First-principles data

- orthorhombic InCu10La (Pmmm, orthorhombic): r2SCAN meta-GGA optical reflectivity R at 450 nm 57 %, optical reflectivity R at 550 nm 60 %, optical reflectivity R at 633 nm 68 %, optical reflectivity R at 650 nm 69 %